First-principles data

| compound | space group | system | functional | remark | result |
|---|---|---|---|---|---|
| Zn2Al2Ni3Mn | P4/mmm, No. 123 | 4:4 superlattice | DFT-PBEsol | - | density of states within about 0.4 eV of the Fermi energy 0.512 states/eV per atom; spin polarisation in the vicinity of the Fermi level -16.07 %; max. atomic spin moment m_s 2.808 μ_B |
| Nb2TaC3 | Cm, No. 8 | - | DFT-r2SCAN | - | density of states within about 0.4 eV of the Fermi energy 0.721 states/eV per atom |
| alpha-Ti | P63/mmc, No. 194 | - | DFT (LDA) | - | density of states within about 0.4 eV of the Fermi energy 1.319 states/eV per atom |
| Ba2NbTiO6 | P4/mmm | - | DFT-PBE | - | density of states within about 0.4 eV of the Fermi energy 0.203 states/eV per atom |
| MoNbSe2S2 | P-6m2, No. 187 | 2:2 superlattice | PBE+D3(BJ) | doubtful | density of states within about 0.4 eV of the Fermi energy 0.427 states/eV per atom |
| V2CAs | P63/mmc, No. 194 | - | DFT-PBEsol | - | density of states within about 0.4 eV of the Fermi energy 0.572 states/eV per atom |
| Ni2SeTe | P-6m2 | - | RPBE | - | density of states within about 0.4 eV of the Fermi energy 0.701 states/eV per atom |
| Pb4Pd | Ccce, No. 68 | - | DFT-PBE | - | density of states within about 0.4 eV of the Fermi energy 0.530 states/eV per atom |
| PdPtGeSi | Pm | 2 + 2 superlattice | DFT (LDA) | - | density of states within about 0.4 eV of the Fermi energy 0.262 states/eV per atom |
| Ni3Pt3Mn2 | Pmmm, No. 47 | - | WC | - | density of states within about 0.4 eV of the Fermi energy 0.935 states/eV per atom; spin polarisation in the vicinity of the Fermi level 21.93 %; max. atomic spin moment m_s 3.243 μ_B |
| Os | P63/mmc | - | PW91 | - | density of states within about 0.4 eV of the Fermi energy 0.626 states/eV per atom |
| NiPtCoMn | Pmmm, No. 47 | - | DFT (LDA) | - | density of states within about 0.4 eV of the Fermi energy 1.342 states/eV per atom; spin polarisation in the vicinity of the Fermi level 9.57 %; max. atomic spin moment m_s 2.862 μ_B |